Calculated properties

Compound	Symmetry	System	Method	Result
Sc2S2Te	Immm	-	LDA	lowest Γ-point phonon frequency excluding acoustic modes (imaginary reported as negative) 50.47 1/cm
CdGa2Te4	P-42m	-	r2SCAN	lowest Γ-point phonon frequency excluding acoustic modes (imaginary reported as negative) 47.45 1/cm
In4PBiSb2	Amm2	-	HSE06	lowest Γ-point phonon frequency excluding acoustic modes (imaginary reported as negative) 23.12 1/cm
Li2TlAsI6	R-3	under uniaxial strain of +1% in the [0001] direction	PBEsol	lowest Γ-point phonon frequency excluding acoustic modes (imaginary reported as negative) 32.57 1/cm; ε∞ (isotropic average) 6.094; n∞ (orientational average) 2.469